Computed values

Task: estimate the HSE06 result for the point defect Ga_Au in AuMg2Pd9 (P4/mmm, No. 123) (1/4 substitution).
Answer: density of electronic states g(E) within roughly 0.4 eV on either side of the Fermi level 0.616 states/eV per atom

Q: What does r2SCAN+D3(BJ) give for TaNb2WS8 (P-6m2)?
A: The density of electronic states g(E) within roughly 0.4 eV on either side of the Fermi level is 0.507 states/eV per atom.

Q: What does vdW-DF-cx give for the neutral point defect Vac_Au in AuNb6Ni (Pm-3, No. 200) (32-atom supercell)?
A: The density of electronic states g(E) within roughly 0.4 eV on either side of the Fermi level is 1.175 states/eV per atom.

Task: estimate the r2SCAN+D3(BJ)-ATM result for a neutral Pd vacancy (site 1 of 3) in Pd5Sn (Cmmm) (36-atom cell).
Answer: density of electronic states g(E) within roughly 0.4 eV on either side of the Fermi level 0.641 states/eV per atom

Q: What does HSE12 give for the point defect Ga_Nb in hexagonal niobium diboride (4.17% Ga substitution)?
A: The density of electronic states g(E) within roughly 0.4 eV on either side of the Fermi level is 0.267 states/eV per atom.

Q: What does r2SCAN give for the neutral point defect N_i in AsNiSb (Pmn21, No. 31) (24-atom supercell)?
A: The density of electronic states g(E) within roughly 0.4 eV on either side of the Fermi level is 0.382 states/eV per atom.

Q: What does PBEsol give for the neutral point defect Vac_Al in AlCaPt2Sc (I-4m2, No. 119) (45-atom supercell)?
A: The density of electronic states g(E) within roughly 0.4 eV on either side of the Fermi level is 0.560 states/eV per atom.

Task: estimate the LDA result for the point defect Ge_Sn (next to 4 Sn) in SiSn (I-4m2, No. 119) (20% Ge substitution).
Answer: density of electronic states g(E) within roughly 0.4 eV on either side of the Fermi level 0.051 states/eV per atom

Task: estimate the SOGGA result for Ca4InPd (C2/c, No. 15).
Answer: density of electronic states g(E) within roughly 0.4 eV on either side of the Fermi level 0.683 states/eV per atom

Q: What does r2SCAN-L give for TiNi2Cu (P4/mmm)?
A: The density of electronic states g(E) within roughly 0.4 eV on either side of the Fermi level is 0.513 states/eV per atom.

Q: What does PBEsol give for TaW2Mo (F-43m)?
A: The density of electronic states g(E) within roughly 0.4 eV on either side of the Fermi level is 0.456 states/eV per atom.

Task: estimate the rev-vdW-DF2 result for the neutral point defect Vac_Pd (site 1 of 2) in CuGaPd6 (P4/mmm, No. 123) (32-atom supercell).
Answer: density of electronic states g(E) within roughly 0.4 eV on either side of the Fermi level 0.887 states/eV per atom